When GaTeI (space group Pnnm) is calculated with r²SCAN, the Vzz(I) is 61.80 10²¹ V/m², the EFG asymmetry parameter η at I is 0.09 and the highest ν_NQR(¹²⁷I) is 307.9 MHz.
We ran rev-vdW-DF2 on BiF4Rb (space group #11) and found that its calculated bandgap is 4.8 eV.